free-standing HfO₂ slab (parent phase: antipolar orthorhombic Pbca, orientation: (210), cation layers: 3), indices based on a 10.0 × 5.2 × 5.0 Å unit cell, bare surfaces / HSE06 on r2SCAN+rVV10 geometries (remark: not checked against measurements; it may have no barrier to the lower form; only metastable) / absolute value of the vacuum-level discontinuity across the film 0.28 eV
freestanding (2̄01)-oriented film of θ-phase Al₂O₃ (C2/m, 6 cation layers thick), indices based on a 11.8 × 2.9 × 5.6 Å unit cell, 2×1 supercell, coverage of 2 HF per 41 Å² on each side / r2SCAN on r2SCAN+rVV10 geometries (remark: not checked against measurements; sensitive to the arrangement of H) / absolute value of the vacuum-level discontinuity across the film 0.00 eV